Computed values

orthorhombic As1 Ca1 Na3 Sb2 Sr2 (space group Amm2) was studied in DFT-r2SCAN, where its electron effective mass equals 0.26 electron masses.
Ca3BeN2O (space group P4/mmm) was studied in DFT-PBEsol, where its electron effective mass equals 0.35 electron masses.